DFT results

Bis(ethylcyclopentadienyl)ruthenium adsorbed on a full inhibitor layer of CF3COOH (bound by CF3COOH → C2O2F3* + ½ H2; 5.6 per nm²) on pristine (100) surface of TiN (1.78 nm² cell) was studied in r²SCAN+rVV10 (remark: not checked against measurements), where its adsorption energy for molecular (undissociated) adsorption, negative if favourable equals -0.74 eV.